{"formula": "WCsN2F", "sg": "P4/mmm, #123", "xc": "PET-MAD-S 1.6 (machine-learned potential)", "mean atomic volume [Å³/atom]": 14.4}
{"formula": "MoSSe", "sg": "P-6m2", "case": "P-6m2 order with 30% unlike pairs", "xc": "PBE+D3(BJ)", "mean atomic volume [Å³/atom]": 18.4}